Simulation summary

ZrTi2N (space group Cmmm, #65) by r2SCAN meta-GGA => Ti–N nearest-neighbor distance 2.05 Å, Zr–N nearest-neighbor distance 2.33 Å
BaIr2Zn5 (space group Immm, #71) by r2SCAN meta-GGA => real part of the dielectric function at 633 nm -3.5, imaginary part of the dielectric function at 633 nm 17
Nb6MoNi (space group I4/mmm, #139) by r2SCAN meta-GGA => rigidity modulus 59.3 GPa, tensile modulus 161 GPa, Poisson's ratio σ 0.36, density ρ 8.78 g cm⁻³, incompressibility K 191 GPa, Ranganathan–Ostoja-Starzewski anisotropy index 0.06
Mg2ZrIr3 (space group Cmmm, #65) by r2SCAN meta-GGA => elastic modulus c11 309 GPa, elastic modulus c12 93.4 GPa, elastic modulus c13 125 GPa, elastic modulus c22 307 GPa, elastic modulus c23 126 GPa, elastic modulus c33 279 GPa